We ran r²SCAN on a film with its surfaces parallel to the (110) planes of Mg2Rh (about 11 Å thick, with Al for the outermost Mg) and found that its density of states within about 0.2 eV of the Fermi energy is 0.570 states/eV per atom.
We ran r²SCAN on calcium incorporated on the lanthanum sublattice in orthorhombic LaYbS3 [Cmcm] (1 in 6) and found that its a-axis lattice constant is 3.981 Å, its lattice constant b is 13.05 Å, its unit-cell parameter c is 9.317 Å, its mean distance between the dopant and its 8 nearest neighbours is 3.115 Å and its lattice volume change on a per-atom basis is 0.705 %.